HSE gives Ag2 C3 Cu1 N3 S3 (#8) a density of 2.914 g/cm³, a mean distance to the nearest neighbour of 1.525 Å, a lattice constant a of 7.260 Å, a lattice constant b of 12.56 Å, a lattice constant c of 6.115 Å and a β of the conventional cell of 112.0 °.
r²SCAN predicts that Si1 Zn2 (#225) (under biaxial strain of -1% in the (001) plane) has a density of 5.333 g/cm³, a mean distance to the nearest neighbour of 2.523 Å, a shortest distance from Zn to its first shell of neighbours of 2.523 Å, a longest distance from Zn to its first shell of neighbours of 2.523 Å and a strain normal to the (001) plane of 1.374 %.
r²SCAN predicts that Cu2 F6 Ti1 (#162) has a density of 4.542 g/cm³, a mean distance to the nearest neighbour of 1.963 Å, a lattice constant a of 5.081 Å, a lattice constant c of 4.725 Å and a mean distance from the Cu site to its 6 nearest neighbours of 2.170 Å.
r²SCAN predicts that N1 Ti2 Zr1 (#65) has a density of 5.510 g/cm³, a mean distance to the nearest neighbour of 2.119 Å, a lattice constant a of 4.664 Å, a lattice constant b of 8.492 Å, a lattice constant c of 3.058 Å and a mean distance from the N site to its 6 nearest neighbours of 2.143 Å.
GGA-PBEsol predicts that Ba2 Bi1 In6 Sb1 (#38) has a density of 6.853 g/cm³, a mean distance to the nearest neighbour of 3.084 Å, a lattice constant a of 6.870 Å, a lattice constant b of 6.862 Å, a lattice constant c of 13.30 Å and a mean distance from Bi to its 5 nearest neighbours of 3.156 Å.
r²SCAN predicts that CaBiSbTiO6 (R3) has a density of 5.904 g/cm³, a mean distance to the nearest neighbour of 2.035 Å, a lattice constant a of 5.805 Å, a lattice constant c of 14.88 Å and a mean distance from Sb to its 3 nearest neighbours of 2.096 Å.
r²SCAN gives In1 S1 Y3 (#221) a density of 5.014 g/cm³, a mean distance to the nearest neighbour of 2.791 Å, a lattice constant a of 5.155 Å and a mean distance from the Y site to its 2 nearest neighbours of 2.577 Å.
r2SCAN+rVV10 predicts that W2MnS4Se2 (P3m1) (remark: not the ground state) has a density of 6.741 g/cm³, a mean distance to the nearest neighbour of 2.433 Å, a lattice constant a of 3.220 Å, a lattice constant c of 19.45 Å and a mean distance from the Mn site to its 6 nearest neighbours of 2.464 Å.